Calculated properties

crystal  theory  density [g/cm³]  cohesive energy [eV/atom]  states at Fermi level [per eV per atom]
B11 AgZr  r2SCAN  8.26  4.40  0.55